[DFT (PBEsol)] Pt₆PbAl in P4/mmm: reflectance at 589 nm = 62.54 %, refractive index at 589 nm = 4.606, extinction coefficient at 589 nm = 4.214, refractive index at 193 nm = 1.800, extinction coefficient at 193 nm = 1.940
[r2SCAN meta-GGA] Li₂O in P4₂/mnm, (100) face, thickness t = 10.7 Å: electron affinity = 0.80 eV
[HSE06 hybrid DFT] CaZnPH in P6₃mc, (112̄0) face, thickness t = 6.0 Å: computed band gap = 1.92 eV
[BEEF-vdW] PdCuZnAl in F4̄3m, (110) face, thickness t = 10.6 Å (remark: doubtful: the k-mesh, or the interpolation on it, may be too coarse): density of states within about 0.2 eV of the Fermi level = 0.322 states/eV per atom